DFT results

trigonal Mg3Pd4Al2 [P-3m1]
functional: HSE03
average DOS within approximately ±0.2 eV of the Fermi level: 0.315 states/eV per atom

tetragonal Ba4Mg3Ag [P4/mmm], (110) slab, 5.9 Å film
functional: HSE06
average DOS within approximately ±0.2 eV of the Fermi level: 0.848 states/eV per atom